| formula | symmetry | system | method | remark | result |
|---|---|---|---|---|---|
| InGa2AlAs4 | I-4 | neutral Ga_{Al} defect, 32-atom host supercell | hybrid DFT (HSE06) | - | theoretical largest energy gap near the Fermi level 1.325 eV; theoretical E_LUMO − E_HOMO 1.325 eV |
| Hf4TiN5 (110) surface | I4/m | 5.0 Å thick film | hybrid DFT (HSE06) | doubtful: it includes the strain energy of another functional's geometry | surface energy 2.30 J m⁻² |
| V5W2Cr | I4/mmm | - | MACE-MPA-0 (machine-learned potential) | - | E_f -0.04 eV/atom |
| MnPd9Au2 | P4/mmm | Ag_{Au} defect, 1 of 4 replaced | DFT-PBEsol | doubtful | net spin magnetic moment per cell 9.857 μB |
| Al5AsSb4 | Imm2 | (100) surface, 6.4 Å film | hybrid DFT (HSE06) | - | theoretical bandgap energy 0.63 eV |
| Hf6MnAs2 | P-62m | Si_{As} defect, 1 of 6 replaced | hybrid DFT (HSE06) | - | energy of substitution 0.71 eV |
| La3PuBr12 | P-6 | - | DFT-PBEsol | - | E_f -2.08 eV/atom |
| Si4CGe3 | C2 | As_{Ge} defect (site 3 of 3), 1 of 24 replaced | hybrid DFT (HSE06) | - | theoretical largest energy gap near the Fermi level 0.827 eV; theoretical E_LUMO − E_HOMO 0.000 eV |
| Ag3In (100) surface | I4/mmm | 6.2 Å thick film | DFT-PBEsol | - | surface energy 1.02 J m⁻² |
| Al5PSb4 | Imm2 | - | DFT-PBEsol | doubtful | average high-frequency dielectric constant 11.59; long-wavelength refractive index n∞ averaged over polarisation directions 3.405 |
| Pt2AuSn6 (10-10) surface | P-31m | 17.3 Å thick film | DFT (r2SCAN) | - | density of states within about 0.2 eV of the Fermi energy 0.440 states/eV per atom |
| Zr4RhGe (100) surface | I422 | 6.5 Å thick film | HISS+SOC | - | theoretical bandgap energy 0.00 eV |